Computed values

crystal	symmetry	method	result
CrTiSbO6	P42nm, No. 102	r2SCAN+U	slope of E_g versus pressure -5.8 meV/GPa; computed volume deformation potential of the band gap a_V 1.29 eV; computed change in the smallest direct energy gap per unit volumetric strain 1.27 eV; volume dependence of the magnetic moment, ∂ln m/∂ln V 0.19; bulk modulus under hydrostatic loading 221 GPa
SnNbF6	C2/m, No. 12	r2SCAN	slope of E_g versus pressure 219 meV/GPa; computed volume deformation potential of the band gap a_V -0.89 eV; computed change in the smallest direct energy gap per unit volumetric strain -0.65 eV; volume dependence of the magnetic moment, ∂ln m/∂ln V 0.01; bulk modulus under hydrostatic loading 4.1 GPa
CuScSe2	P3m1	r2SCAN	slope of E_g versus pressure -18.7 meV/GPa; computed volume deformation potential of the band gap a_V 1.42 eV; computed change in the smallest direct energy gap per unit volumetric strain 0.06 eV; bulk modulus under hydrostatic loading 76.1 GPa
ZnFe3(P2O7)2	P21/c, No. 14	r2SCAN+U	slope of E_g versus pressure 44.2 meV/GPa; computed volume deformation potential of the band gap a_V -4.67 eV; computed change in the smallest direct energy gap per unit volumetric strain -4.62 eV; volume dependence of the magnetic moment, ∂ln m/∂ln V 0.04; bulk modulus under hydrostatic loading 106 GPa